bare Ir(111), surface Ir atom (bonded to 9 Ir, and to F of the adsorbate; level with the adsorbate-free surface's top heavy atom; Ir-Ir 2.69 to 2.75 Å, Ir-adsorbate F 1.94 Å) beside the adsorbed product of the step WF6 → WF5* + F*, coverage 0.98 per nm² by RPBE ΔSCF on r²SCAN+rVV10 geometries (remark: its lab check passed, but had no case like this; the product may have lower forms) → Ir 4f7/2 core-level binding energy (CLBE, Fermi-level reference, aligned to one measured peak) 60.95 eV, ΔBE(Ir 4f7/2) vs. the substrate peak 0.14 eV